With r2SCAN+rVV10, we obtain for Au substituting for Co (next to 4 Co, 4 Pd and 4 Pt) in tetragonal Co$_5$Pt$_3$Pd$_2$ (space group P4/mmm) (10% Au-doped) (remark: doubtful: the cells may be in different spin or electronic states, so their differences needn't come from the stated change) a density of states within about 0.4 eV of the Fermi level of 0.759 states/eV per atom, a spin polarisation near the Fermi level of -61.89 % and a largest spin moment on one atom of 2.228 μB.

Calculations on P substituting for N in orthorhombic V$_3$AsN (space group Cmcm) (1 of 6 replaced) with LDA (remark: doubtful: it includes the strain energy of another functional's geometry) yield a substitution energy of 3.53 eV.

With PBEsol, we obtain for Cu substituting for Zn (next to 4 S) in CdZnSSe (space group P-4m2) (1 in 8) (remark: doubtful: the moment doesn't fit the electron count, so bands are partly filled on this k-mesh) a net spin moment of the cell of 0.849 μB and a largest spin moment on one atom of 0.248 μB.

With r2SCAN, we obtain for Ge5Si7C4 (space group P1) a lattice constant a of 3.508 Å, a lattice constant b of 6.098 Å and a lattice constant c of 12.46 Å.

Calculations on rhombohedral LaPdAuIn(11$\bar{2}$0) surface (space group R3m) (4.7 Å slab) with PBEsol yield a work function of 3.03 eV.

Calculations on orthorhombic MnCoAlB$_2$ (space group Amm2) with SevenNet-l3i5 (machine-learned potential) yield a bulk modulus of 256 GPa.

With r2SCAN+rVV10, we obtain for Fe substituting for Mo in W3MoS3Se5 (space group Pm) (1 in 4) a net spin moment of the cell of 2 μB and a largest spin moment on one atom of 1.802 μB.

Calculations on hexagonal TaCrB$_4$(11$\bar{2}$0) surface (space group P6/mmm) (6.1 Å slab) with PBEsol yield a computed band gap of 0.00 eV.

Calculations on Ta3W4Cr (space group P4/mmm) with SOGGA yield a density of states within about 0.2 eV of the Fermi level of 0.500 states/eV per atom.

Calculations on a neutral P-on-As antisite (site 1 of 4) in orthorhombic Ga$_7$P$_3$As$_4$ (space group Imm2) (simulation box of 28 atoms) with TM yield a computed widest gap near the Fermi level of 1.260 eV and a computed gap between filled and empty levels of 1.260 eV.

With HISS+SOC, we obtain for rhombohedral ScHI$_2$ (space group R3m) a hole mass (harmonic mean over directions) of 1.458 m_e.

With r2SCAN+D3(BJ), we obtain for As substituting for S (site 1 of 8) in Hf2ZrNbS8 (space group P3m1) (1 in 24) a substitution energy of 2.98 eV.

Calculations on a neutral Si vacancy (next to 8 Mo and 2 Si) in TaMo4Si3 (space group C2/c) (32-atom cell) with r2SCAN yield a density of states within about 0.4 eV of the Fermi level of 0.593 states/eV per atom.

Calculations on tetragonal Zr$_5$Rh$_4$Cu (space group P4/mmm) with SG4 yield a density of states within about 0.2 eV of the Fermi level of 0.909 states/eV per atom.

With DD-r2SCANH, we obtain for neutral interstitial H in tetragonal CuAsO$_4$ (space group I$\bar{4}$) (simulation box of 24 atoms) a computed widest gap near the Fermi level of 2.177 eV, a computed gap between filled and empty levels of 2.177 eV, a net spin moment of the cell of 1 μB and a largest spin moment on one atom of 0.774 μB.

With r2SCAN+rVV10, we obtain for orthorhombic magnesium orthovanadate (space group Cmce) a computed widest gap near the Fermi level of 3.731 eV and a computed gap between filled and empty levels of 3.731 eV. Experiment gives it an optical gap of 3.85 eV (fundamental absorption boundary, optical absorption).

Calculations on wurtzite-stannite copper zinc tin sulfide with r2SCAN50 yield a computed gap between filled and empty levels of 3.960 eV.

Calculations on Pb substituting for In (site 3 of 4) in rhombohedral In$_3$N$_2$P (space group R3) (1 of 12 replaced) with r2SCAN yield a lattice constant a of 6.540 Å, a lattice constant c of 18.54 Å, a mean distance from the doped site to its 4 nearest neighbours of 2.469 Å and a change in volume per atom of 2.549 %.

With PBEsol, we obtain for tetragonal Be$_2$CuGaS$_4$ (space group I$\bar{4}$2m) a bulk modulus of 93 GPa.

With PBEsol, we obtain for Cd substituting for Ga in tetragonal Zn$_2$Ga (space group I4/mmm) (1 of 9 replaced) a density of states within about 0.4 eV of the Fermi level of 0.256 states/eV per atom.

With HSE06, we obtain for cubic WMo(1 1 1) surface (space group Fd$\bar{3}$m) (7.3 Å slab) (remark: doubtful: it includes the strain energy of another functional's geometry) a surface energy of 4.00 J/m².

With r2SCAN+rVV10, we obtain for monoclinic Ti$_2$NiAs (space group P2$_1$/m) a computed band gap of 0.00 eV.

With LDA, we obtain for a neutral S vacancy (site 2 of 3) in NbW2S3Te3 (space group Cm) (27-atom cell) a density of states within about 0.4 eV of the Fermi level of 0.413 states/eV per atom.

Calculations on YZrSe3 (space group P21/m) with r2SCAN yield a shortest distance between two atoms of 2.645 Å.